{"compound": "intralayer interstitial Si in free-standing monolayer MoS2 (2H phase)", "method": "HSE06 hybrid DFT", "remark": "the same atoms are lower as another defect; not checked against measurements", "formation energy when neutral (from diamond-structure Si) [eV]": 4.21}
{"compound": "N2 on Se's site in free-standing monolayer 2H-WSe2", "method": "HSE06 hybrid DFT", "remark": "the same atoms are lower as another defect; not checked against measurements", "neutral defect formation energy referenced to N2 gas and solid Se [eV]": 3.59}